* 4H-SiC, Ti_C, 4H polytype, hexagonal C site, charge state +2, Ti relaxed off-center, resembling a vacancy-interstitial pair, free-carrier scattering neglected, defect concentration 1×10²⁰ cm⁻³, directionally averaged: HSE06 (partly with r²SCAN force constants) + T-matrix and Boltzmann transport (remark: the same calculation in r2SCAN missed its lab check on dopants that give free carriers; the defect's scattering is probably a little low; from a small supercell, whose images affect the defect strongly) κL (300 K, defect IFC perturbation only) 185 W/mK